## α-quartz SiO2(0001) with 9.7 geminal silanols per nm², etch step (*O)Si(OH)3 + H2O(g) → *OH + Si(OH)4(g) (H2O breaking the last Si-O back bond; once the site has reacted with 1 H2O), 1.44 nm² cell
r2SCAN+rVV10 results
equilibrium length of the product's new O-H bond: 0.97 Å